Relaxed structures from a DFT study of iPrOH adsorbed on bare monoclinic HfO2(001)

They can include metastable forms and reference structures, such as a clean host or a free molecule. Learned potentials proposed many of the starting structures, and made any amorphous part.

A slab (C3H8Hf32O65), relaxed in r2SCAN+rVV10 with the first 24 atoms held:
108
Lattice="10.179 0 0 0 10.3684 0 0 0 31" pbc="T T F"
O 4.043 3.686 5
O 9.132 3.686 5
O 4.043 8.87 5
O 9.132 8.87 5
O 1.29 1.035 5.263
O 6.38 1.035 5.263
O 1.29 6.219 5.263
O 6.38 6.219 5.263
Hf 2.806 4.949 5.895
Hf 7.896 4.949 5.895
Hf 2.806 10.133 5.895
Hf 7.896 10.133 5.895
Hf 0.106 2.399 6.099
Hf 5.196 2.399 6.099
Hf 0.106 7.583 6.099
Hf 5.196 7.583 6.099
O 1.55 3.67 6.667
O 6.64 3.67 6.667
O 1.55 8.854 6.667
O 6.64 8.854 6.667
O 3.633 1.3 6.998
O 8.723 1.3 6.998
O 3.633 6.484 6.998
O 8.723 6.484 6.998
O 3.935 3.972 7.551
O 9.018 3.964 7.599
O 3.926 9.14 7.589
O 9.013 9.16 7.602
O 0.873 1.591 7.987
O 5.968 1.594 7.976
O 0.872 6.777 8.003
O 5.963 6.788 7.987
Hf 2.482 2.802 8.44
Hf 7.56 2.803 8.473
Hf 2.463 7.998 8.481
Hf 7.556 7.991 8.472
Hf 4.773 0.211 8.809
Hf 9.824 0.251 8.828
Hf 4.735 5.42 8.805
Hf 9.842 5.406 8.837
O 1.207 4.129 9.314
O 6.343 4.206 9.263
O 6.33 9.331 9.313
O 1.213 9.361 9.301
O 3.214 1.296 9.694
O 8.277 1.3 9.719
O 3.168 6.479 9.741
O 8.277 6.492 9.744
O 3.609 3.844 10.068
O 8.7 3.858 10.218
O 3.563 9.009 10.198
O 8.675 9.028 10.224
O 5.599 1 10.598
O 0.477 1.046 10.688
O 0.436 6.171 10.695
O 5.523 6.188 10.667
Hf 2.078 4.918 11.096
Hf 7.144 4.976 11.079
Hf 2.043 10.114 11.097
Hf 7.154 10.156 11.134
Hf 4.361 2.398 11.355
Hf 9.493 2.452 11.534
Hf 4.261 7.51 11.53
Hf 9.403 7.561 11.483
O 5.993 3.539 11.838
O 0.757 8.8 11.955
O 5.775 8.889 11.977
O 0.853 3.671 12.089
O 2.902 1.235 12.281
O 8.015 1.278 12.346
O 2.726 6.374 12.395
O 7.824 6.509 12.374
O 3.359 3.835 12.621
O 8.213 4.01 12.918
O 3.086 9.063 12.868
O 8.164 9.156 12.933
O 5.282 1.527 13.204
O 5.07 6.779 13.334
O 0.169 1.682 13.434
O 0.028 6.731 13.416
Hf 1.992 2.619 13.737
Hf 6.611 2.897 13.764
Hf 6.537 8.041 13.795
Hf 4.116 0.119 13.926
Hf 1.5 8.059 13.874
Hf 9.042 0.348 14.04
Hf 3.68 5.356 14.135
Hf 8.738 5.636 14.078
O 5.441 4.228 14.573
O 0.29 9.43 14.697
O 5.548 9.406 14.788
O 2.879 1.22 14.907
O 2.233 4.158 14.895
O 7.91 1.751 14.97
O 7.603 6.852 15.018
O 2.695 6.955 14.967
H 8.687 3.065 15.386
O 9.034 4.03 15.511
H 0.882 5.54 16.27
H 9.515 6.429 16.577
H 1.031 3.081 16.84
C 9.431 4.286 16.909
C 10.168 5.607 16.899
H 9.733 2.186 17.301
C 0.093 3.13 17.396
H 8.499 4.359 17.477
H 0.314 5.865 17.908
H 0.329 3.274 18.451

A slab (C3H8Hf32O65), relaxed in r2SCAN+rVV10 with the first 24 atoms held:
108
Lattice="10.179 0 0 0 10.3684 0 0 0 31" pbc="T T F"
O 4.043 3.686 5
O 9.132 3.686 5
O 4.043 8.87 5
O 9.132 8.87 5
O 1.29 1.035 5.263
O 6.38 1.035 5.263
O 1.29 6.219 5.263
O 6.38 6.219 5.263
Hf 2.806 4.949 5.895
Hf 7.896 4.949 5.895
Hf 2.806 10.133 5.895
Hf 7.896 10.133 5.895
Hf 0.106 2.399 6.099
Hf 5.196 2.399 6.099
Hf 0.106 7.583 6.099
Hf 5.196 7.583 6.099
O 1.55 3.67 6.667
O 6.64 3.67 6.667
O 1.55 8.854 6.667
O 6.64 8.854 6.667
O 3.633 1.3 6.998
O 8.723 1.3 6.998
O 3.633 6.484 6.998
O 8.723 6.484 6.998
O 3.928 3.969 7.574
O 9.02 3.964 7.592
O 3.925 9.147 7.593
O 9.015 9.157 7.595
O 0.873 1.596 7.987
O 5.961 1.599 7.988
O 0.874 6.781 7.994
O 5.962 6.788 7.986
Hf 2.472 2.807 8.458
Hf 7.562 2.803 8.469
Hf 2.461 8.004 8.479
Hf 7.556 7.996 8.468
Hf 4.757 0.222 8.821
Hf 9.825 0.247 8.825
Hf 4.739 5.422 8.807
Hf 9.84 5.412 8.824
O 1.218 4.148 9.306
O 6.339 4.197 9.264
O 6.323 9.345 9.303
O 1.223 9.369 9.299
O 3.199 1.307 9.723
O 8.27 1.303 9.716
O 3.189 6.497 9.728
O 8.288 6.501 9.727
O 3.602 3.853 10.142
O 8.7 3.855 10.209
O 3.576 9.03 10.205
O 8.678 9.042 10.204
O 5.554 0.986 10.645
O 0.466 1.033 10.668
O 0.458 6.184 10.666
O 5.542 6.182 10.658
Hf 2.061 4.933 11.107
Hf 7.132 4.94 11.084
Hf 2.044 10.143 11.107
Hf 7.148 10.147 11.122
Hf 4.327 2.385 11.426
Hf 9.478 2.429 11.524
Hf 4.301 7.534 11.494
Hf 9.409 7.566 11.458
O 5.964 3.527 11.868
O 0.791 8.8 11.942
O 5.85 8.83 11.971
O 0.858 3.636 12.053
O 2.812 1.288 12.343
O 7.989 1.253 12.339
O 7.886 6.443 12.339
O 2.815 6.382 12.361
O 3.258 3.863 12.772
O 8.254 3.915 12.902
O 3.131 9.069 12.875
O 8.211 9.103 12.912
O 5.213 1.534 13.259
O 0.071 6.742 13.311
O 5.165 6.745 13.316
O 0.167 1.613 13.383
Hf 6.702 2.78 13.781
Hf 1.542 8.013 13.836
Hf 6.622 8.002 13.818
Hf 1.847 2.682 13.859
Hf 4.055 0.133 13.989
Hf 9.068 0.274 14.034
Hf 8.885 5.531 13.999
Hf 3.885 5.362 14.082
O 5.619 4.218 14.569
O 0.342 9.345 14.693
O 0.189 4.193 14.762
O 5.502 9.333 14.751
O 2.71 1.189 14.919
O 7.803 1.494 14.941
O 2.698 6.798 14.924
O 7.748 6.764 14.973
O 2.801 3.956 15.294
H 0.742 4.575 15.456
H 4.696 2.616 16.617
C 3.15 4.109 16.688
H 3.873 4.942 16.738
H 1.521 5.457 17.121
H 3.143 2.021 17.229
C 3.828 2.868 17.227
H 1.165 3.73 17.449
C 1.928 4.513 17.491
H 4.169 3.058 18.247
H 2.197 4.66 18.538

A slab (C3H8Hf32O65), relaxed in r2SCAN+rVV10 with the first 24 atoms held:
108
Lattice="10.179 0 0 0 10.3684 0 0 0 31" pbc="T T F"
O 4.043 3.686 5
O 9.132 3.686 5
O 4.043 8.87 5
O 9.132 8.87 5
O 1.29 1.035 5.263
O 6.38 1.035 5.263
O 1.29 6.219 5.263
O 6.38 6.219 5.263
Hf 2.806 4.949 5.895
Hf 7.896 4.949 5.895
Hf 2.806 10.133 5.895
Hf 7.896 10.133 5.895
Hf 0.106 2.399 6.099
Hf 5.196 2.399 6.099
Hf 0.106 7.583 6.099
Hf 5.196 7.583 6.099
O 1.55 3.67 6.667
O 6.64 3.67 6.667
O 1.55 8.854 6.667
O 6.64 8.854 6.667
O 3.633 1.3 6.998
O 8.723 1.3 6.998
O 3.633 6.484 6.998
O 8.723 6.484 6.998
O 3.923 3.975 7.6
O 9.016 3.957 7.586
O 3.924 9.147 7.607
O 9.022 9.154 7.564
O 0.876 1.601 7.985
O 5.964 1.589 7.997
O 0.879 6.778 7.972
O 5.965 6.774 7.985
Hf 7.569 7.984 8.448
Hf 2.467 2.809 8.472
Hf 7.553 2.813 8.473
Hf 2.461 7.994 8.48
Hf 4.754 0.223 8.835
Hf 9.831 0.237 8.809
Hf 4.728 5.437 8.825
Hf 9.858 5.402 8.806
O 1.232 4.146 9.314
O 6.299 4.177 9.296
O 6.295 9.305 9.321
O 1.25 9.386 9.281
O 3.198 1.31 9.734
O 8.266 1.304 9.731
O 3.188 6.494 9.716
O 8.306 6.485 9.697
O 8.698 9.037 10.106
O 8.652 3.833 10.188
O 3.582 3.851 10.218
O 3.608 9.054 10.246
O 0.513 6.199 10.591
O 0.442 1.013 10.658
O 5.539 0.982 10.684
O 5.563 6.234 10.686
Hf 7.121 4.924 11.088
Hf 2.06 4.971 11.129
Hf 7.154 10.094 11.105
Hf 2.055 10.171 11.112
Hf 9.473 7.589 11.38
Hf 9.356 2.34 11.499
Hf 4.307 2.364 11.479
Hf 4.394 7.637 11.536
O 0.911 8.732 11.876
O 5.854 3.615 11.953
O 0.674 3.719 11.983
O 5.952 8.836 12.107
O 2.726 1.343 12.349
O 7.969 6.426 12.277
O 2.929 6.46 12.335
O 7.865 1.17 12.368
O 8.435 8.992 12.703
O 8.188 3.865 12.865
O 3.079 3.959 12.914
O 3.145 9.177 12.998
O 0.191 6.696 13.193
O 0.013 1.56 13.31
O 5.131 1.553 13.357
O 5.258 6.838 13.438
Hf 7.06 7.695 13.714
Hf 1.494 2.821 13.784
Hf 1.571 8.023 13.811
Hf 6.59 2.855 13.866
Hf 9.249 5.26 13.925
Hf 3.933 5.488 14.041
Hf 8.881 0.193 14.084
Hf 3.73 0.428 14.159
O 0.36 9.374 14.605
O 5.393 4.206 14.698
O 0.45 4.153 14.786
O 7.791 1.689 14.936
O 7.982 6.374 14.896
O 2.666 6.707 14.941
O 2.532 1.669 15.02
O 7.289 9.335 14.951
H 6.503 9.742 15.367
O 4.651 9.881 15.628
H 4.393 7.395 16.606
H 6.083 7.938 16.822
H 2.48 8.985 16.966
C 4.571 9.492 17.009
C 5.054 8.061 17.165
H 2.802 0.322 17.344
C 3.148 9.668 17.501
H 5.236 10.168 17.563
H 5.022 7.767 18.216
H 3.079 9.435 18.565

A slab (C3H8Hf32O65), relaxed in r2SCAN+rVV10 with the first 24 atoms held:
108
Lattice="10.179 0 0 0 10.3684 0 0 0 31" pbc="T T F"
O 4.043 3.686 5
O 9.132 3.686 5
O 4.043 8.87 5
O 9.132 8.87 5
O 1.29 1.035 5.263
O 6.38 1.035 5.263
O 1.29 6.219 5.263
O 6.38 6.219 5.263
Hf 2.806 4.949 5.895
Hf 7.896 4.949 5.895
Hf 2.806 10.133 5.895
Hf 7.896 10.133 5.895
Hf 0.106 2.399 6.099
Hf 5.196 2.399 6.099
Hf 0.106 7.583 6.099
Hf 5.196 7.583 6.099
O 1.55 3.67 6.667
O 6.64 3.67 6.667
O 1.55 8.854 6.667
O 6.64 8.854 6.667
O 3.633 1.3 6.998
O 8.723 1.3 6.998
O 3.633 6.484 6.998
O 8.723 6.484 6.998
O 3.922 3.976 7.6
O 9.016 3.957 7.586
O 3.924 9.147 7.607
O 9.022 9.154 7.564
O 0.875 1.601 7.985
O 5.964 1.589 7.997
O 0.879 6.778 7.972
O 5.964 6.774 7.985
Hf 7.569 7.984 8.449
Hf 2.466 2.81 8.473
Hf 7.552 2.814 8.473
Hf 2.46 7.994 8.48
Hf 4.753 0.224 8.834
Hf 9.829 0.238 8.809
Hf 4.727 5.438 8.826
Hf 9.857 5.402 8.807
O 1.23 4.145 9.316
O 6.297 4.177 9.296
O 6.294 9.305 9.321
O 1.248 9.386 9.281
O 3.198 1.311 9.733
O 8.265 1.304 9.731
O 3.188 6.496 9.717
O 8.306 6.486 9.697
O 8.697 9.038 10.107
O 8.65 3.833 10.189
O 3.58 3.854 10.219
O 3.607 9.055 10.246
O 0.513 6.199 10.592
O 0.441 1.015 10.657
O 5.539 0.984 10.682
O 5.563 6.236 10.686
Hf 7.12 4.925 11.088
Hf 2.058 4.971 11.133
Hf 7.152 10.094 11.105
Hf 2.053 10.172 11.111
Hf 9.474 7.59 11.38
Hf 9.354 2.339 11.501
Hf 4.307 2.366 11.476
Hf 4.393 7.637 11.537
O 0.91 8.734 11.878
O 5.852 3.62 11.954
O 0.67 3.721 11.988
O 5.95 8.836 12.108
O 2.723 1.347 12.344
O 7.971 6.425 12.276
O 2.929 6.46 12.337
O 7.863 1.169 12.368
O 8.434 8.991 12.704
O 8.185 3.863 12.866
O 3.075 3.96 12.918
O 3.145 9.176 12.997
O 0.192 6.696 13.194
O 0.009 1.558 13.311
O 5.129 1.559 13.35
O 5.258 6.837 13.44
Hf 7.061 7.691 13.714
Hf 1.492 2.818 13.786
Hf 1.569 8.024 13.814
Hf 6.588 2.857 13.868
Hf 9.251 5.257 13.923
Hf 3.931 5.49 14.044
Hf 8.876 0.191 14.086
Hf 3.728 0.433 14.15
O 0.357 9.374 14.606
O 5.389 4.205 14.702
O 0.45 4.151 14.789
O 7.787 1.687 14.937
O 7.982 6.368 14.894
O 2.672 6.714 14.944
O 2.526 1.66 15.022
O 7.282 9.328 14.954
H 6.491 9.73 15.367
O 4.652 9.913 15.63
H 4.304 7.554 16.765
C 4.547 9.673 17.044
H 5.988 8.061 17.07
C 4.94 8.236 17.332
H 3.495 9.822 17.322
H 6.456 0.208 17.502
H 5.09 1.334 17.533
C 5.404 0.318 17.777
H 4.82 8.014 18.393
H 5.318 0.18 18.856
